According to LDA, CoSeBr (space group #59) (remark: doubtful: it includes the strain energy of another functional's geometry) has a ΔH$_f$ of -0.5 eV per atom.
At the SOGGA level, Ni$_4$YAs$_2$ (space group #136) (remark: doubtful: it includes the strain energy of another functional's geometry) shows a ΔH$_f$ of -0.7 eV per atom.
At the r2SCAN+rVV10 level, Cu$_2$O (space group #63) shows a ΔH$_f$ of -0.4 eV per atom. Experimentally, Cu2O (cubic, Pn-3m) has a formation enthalpy of -168.6 kJ/mol.
At the r2SCAN level, Cs2Cu2Cd2Se3S (space group Cm) shows a ΔH$_f$ of -0.9 eV per atom.
According to PBEsol, GaIn$_2$Te$_3$ (space group #139) has a ΔH$_f$ of -0.3 eV per atom.
According to r2SCAN, Pd$_2$LaGeSb (space group #129) has a ΔH$_f$ of -1.0 eV per atom.
At the BLYP level, In$_6$Rh (space group #123) (remark: doubtful: it includes the strain energy of another functional's geometry) shows a ΔH$_f$ of 0.0 eV per atom.
According to MACE-MPA-0+D3(BJ) (machine-learned potential), BiSbSeTe$_2$ (space group #166) has a ΔH$_f$ of -0.3 eV per atom.